DFT results

Task: estimate the PBEsol result for the band of the skeletal bend at Mo bonded to Cl and three O (mixed with the skeletal bend at In bonded to six O; In-O stretch of O bonded to In and Mo; 2 modes per cell) at the reacting site after the step O-H* + MoO2Cl2 → O-MoO2Cl* + HCl on hydroxylated bixbyite In2O3(111), with 3.4 bridging OH per nm² (1.8 nm² cell) (remark: not checked against measurements; noisy force constants; the product may have lower forms; rough, from few k-points).
Answer: total in-plane IR intensity per cell (both components added) 37 km/mol

Q: What does HSE06 ΔSCF on r²SCAN geometries give for an In atom (with a share of the trapped electrons; neighbours O at 2.16, 2.19, 2.20 and 2.30 Å; nearest metal In at 2.77 Å; 4.82 Å from the defect) at interstitial H (charge -1; as a hydroxyl; nearest metals In at 2.4 Å, In at 2.5 Å, In at 2.5 Å, In at 2.6 Å and Ga at 3.0 Å) in amorphous indium gallium oxide with an atomic In:Ga ratio of 2:1 (remark: not checked against measurements; a learned potential made the glass; metals trap two of the electrons, and in HSE06 such forms are almost never as stable as charge +1; includes a lasting rearrangement of the glass; without the cell's charged background, about 0.2 eV higher per unit of positive charge)?
A: The In 3d core-level shift (CLS) from the mean In binding energy in the pristine film is -0.17 eV.

Q: What does HSE06 on r²SCAN geometries give for an O atom (bonded to 3 Ga; 3.24 Å from the defect) at an O vacancy (charge +2; the missing O was bonded to 2 Ga and 1 Zn; nearest metals Zn at 1.9 Å, Ga at 2.5 Å, Ga at 2.8 Å, Ga at 2.8 Å and Ga at 3.2 Å) in amorphous gallium zinc oxide with an atomic Ga:Zn ratio of 2:1 (remark: such values missed their lab check; a learned potential made the glass)?
A: The ¹⁷O quadrupole coupling C_Q (eQV_zz/h) is 5.33 MHz.

Q: What does r²SCAN+rVV10//rev-vdW-DF2 give for the reaction C2H4* → CH2CH* + H* on Al/Ru-terminated RuAl(110) (remark: not checked against measurements; the slab's lower magnetic state isn't used)?
A: The reaction energy with each species adsorbed separately is -0.29 eV.

Q: What does ωB97M-V//ωB97X-D3(BJ) give for the gas-phase dissociative ionization e⁻ + VCpF → VF⁺ + Cp + 2 e⁻ (remark: not checked against measurements; unsure, as CCSD(T) disagrees)?
A: The E$_{th}$ (thermochemical, 0 K) is 11.87 eV.

Q: What does DD-PBE0 on HSE06 geometries give for Ni on Y's site in cubic Y2O3 in Ia-3 (charge 0, spin 1/2, on the Y site with 6 O at a mean 2.28 Å, about Ci symmetry, nucleus: Y with 6 O at 2.20 to 2.35 Å, 4.0 Å from the atom with the most spin, mean of 2 alike) (remark: hardly checked against measurements for such a metal; the isotropic part lacks core polarization)?
A: The isotropic hyperfine constant a of yttrium-89 is -0.92 MHz and the axial component b of the ⁸⁹Y hyperfine tensor (where A∥ = a + 2b) is -0.24 MHz.

Q: What does r²SCAN ΔSCF on r²SCAN+rVV10 geometries give for a C atom (bonded to 3 H and C) of intact adsorbed EtOH on chlorinated rutile TiO2(110), with 2.6 terminal Cl and 2.6 bridging Cl per nm² (coverage 0.87 × 10¹⁴ cm⁻²) (remark: its lab check passed, but had no case like this)?
A: The BE(C 1s) relative to E$_{vac}$ of the surface prior to adsorption (single-line experimental calibration) is 290.81 eV.

Task: estimate the harmonic transition-state theory on r²SCAN+rVV10//rev-vdW-DF2 result for the surface reaction SiBr$_3$N(CH$_3$)$_2$_ads → SiBr$_2$N(CH$_3$)$_2$_ads + Br_ads on tetragonal MoSi$_2$(110) terminated by both Mo and Si atoms (remark: the same calculation in rev-vdW-DF2 missed its lab check on barriers; an adsorbate has partly split; further bonds break past the saddle).
Answer: log10(k$_1$/s⁻¹), forward step, T = 200 °C 9.5, log10(k$_1$/s⁻¹), forward step, T = 300 °C 9.7 and log10(k$_1$/s⁻¹), forward step, T = 400 °C 9.9

Q: What does HSE06 on r²SCAN geometries give for a Ga atom (bonded to 4 O; 3.14 Å from the defect) at an O vacancy (charge 0; the missing O was bonded to 1 In and 2 Ga; nearest metals In at 1.7 Å, Ga at 1.8 Å, Ga at 2.6 Å, Ga at 3.1 Å and In at 3.8 Å) in amorphous InGaZnO_x (In/Ga/Zn molar ratio 3/2/1) (remark: such values missed their lab check; a learned potential made the glass)?
A: The ⁷¹Ga quadrupolar coupling constant C_Q is 17.7 MHz.

Task: estimate the HSE06 result for a nitrogen-for-oxygen substitution neighboring a zinc-for-tin substitution in tetragonal rutile SnO$_2$ (charge 0, spin 1/2, about C1 symmetry, nucleus: Zn with 5 O at 1.92 to 2.22 Å, part of the defect, 2.46 Å from the atom with the most spin) (remark: the isotropic part lacks core polarization).
Answer: ⁶⁷Zn A-tensor principal value closest to zero -7.77 MHz, intermediate-magnitude principal value of the ⁶⁷Zn hyperfine tensor -9.82 MHz and ⁶⁷Zn principal hyperfine coupling constant (largest in magnitude) -14.3 MHz

Q: What does PBEsol on HSE06 geometries give for a calcium-for-hafnium substitution neighboring a silicon-for-hafnium substitution in monoclinic HfO$_2$ in P2$_1$/c (charge -1, spin 1/2, about C1 symmetry, nucleus: O with 1 Si at 1.73 Å, 1 Hf at 2.24 Å and 1 Ca at 2.78 Å, with the most spin) (remark: this charge is never the stable one)?
A: The a$_{iso}$(¹⁷O) is -47.7 MHz, the ¹⁷O dipolar hyperfine coupling T (A∥ = a$_{iso}$ + 2T) is -71.3 MHz, the electric quadrupole interaction constant eQV_zz/h of O-17 is 7.31 MHz and the net unpaired spin inside the atomic Voronoi polyhedron is 0.452 electrons.

Q: What does HSE06 give for a carbon-for-oxygen substitution neighboring a scandium-for-hafnium substitution in HfZrO$_4$ in Pc (polar orthorhombic phase, Hf and Zr in alternate (001) planes, charge 0, spin 1/2, on the O site with 2 Hf and 1 Zr at a mean 2.11 Å, about C1 symmetry, nucleus: O with 2 Hf at 2.13 to 2.18 Å and 2 Zr at 2.16 to 2.28 Å, 4.39 Å from the atom with the most spin) (remark: this charge is never the stable one)?
A: The smallest-magnitude principal value of the ¹⁷O hyperfine tensor is -6.09 MHz, the ¹⁷O principal hyperfine coupling constant (middle by magnitude) is -6.13 MHz, the largest-magnitude principal value of the ¹⁷O hyperfine tensor is -15.4 MHz and the core contribution to the ¹⁷O Fermi contact term is 2.44 MHz.